Computed values

formula  case  functional  remark  result
am-InGaZnO4  O atom (bonded to 2 Ga and 1 Zn; 3.66 Å from the defect) at interstitial H (charge -1; as a hydroxyl; nearest metals Zn at 2.4 Å, Ga at 2.5 Å, Ga at 2.7 Å, Zn at 2.9 Å and Zn at 2.9 Å)  r2SCAN  not checked against measurements; a learned potential made the glass; it may ionize in a larger cell; metals trap two of the electrons, and in HSE06 such forms are almost never as stable as charge +1; without the cell's charged background, about 0.2 eV higher per unit of positive charge; with the core hole its sign may differ  initial-state O 1s core-level shift (CLS) from the mean O binding energy in the defect-free film 0.27 eV; O 1s BE shift (initial state only, same atom, defective minus pristine) 0.01 eV
pristine NiSi(010) in the Pnma setting with b as the smallest lattice parameter  surface Si atom (bonded to 4 Ni and Si, and to N of the adsorbate; level with the adsorbate-free surface's top heavy atom) beside intact adsorbed HNEtMe, surface concentration Γ = 0.89 nm⁻²  RPBE ΔSCF on r²SCAN+rVV10 geometries  its lab check passed, but had no case like this; the thin slab distorts; the surface is metastable, as it has a lower form  Si 2p3/2 XPS peak position on a Fermi-referenced binding-energy scale calibrated with one measured line 99.88 eV; Si 2p3/2 BE shift from the substrate signal 0.20 eV
beryllium–hafnium neutral-atom pair in isolation  lowest electronic state found, relative to the separated-atom limit  scalar-relativistic ωB97M-V  not checked against measurements  pair potential V(r) at r = 0.45 Å 634.3 eV; pair potential V(r) at r = 0.5 Å 462.4 eV; pair potential V(r) at r = 0.6 Å 261.2 eV
gaseous Cr(PF3)2  name: bis(trifluorophosphine)chromium  r²SCAN-D4//ωB97X-D3(BJ)  not checked against measurements  first vertical ionization energy 6.93 eV; adiabatic IE 5.77 eV; EA (vertical) 1.43 eV; AEA 1.64 eV; VDE of the anion 1.82 eV